Calculated properties

| Formula | Symmetry | Case | Theory | Result |
|---|---|---|---|---|
| GaSb | F-43m | interstitial H at the Sb core of the 30° Shockley partial, Burgers vector 1/6⟨112⟩, line along ⟨110⟩, glide plane (111), core structure: glide set, with its core atoms paired along the line, one defect per 17.3 Å of line | r2SCAN | shortest bond length of H at the dislocation core in the -1 charge state 1.74 angstrom; Löwdin charge on H at the dislocation core in charge state -1 -0.10 e; distance of the lowest-energy site from the dislocation core centre, charge state -1 1.2 angstrom; excess Voronoi volume of its most stable site in the clean dislocation core, for charge state -1 5.7 % |
| GaN | P63mc | H on N's site at the threading edge (a-type) dislocation, Burgers vector 1/3⟨11-20⟩, line along [0001], glide plane (1-100), core structure: 8 ring, one defect per 10.4 Å of line | r2SCAN | shortest bond length of H at the dislocation core in the 0 charge state 1.67 angstrom; Löwdin charge on H at the dislocation core in charge state 0 -0.09 e; distance of the lowest-energy site from the dislocation core centre, charge state 0 0.6 angstrom; excess Voronoi volume of its most stable site in the clean dislocation core, for charge state 0 4.4 % |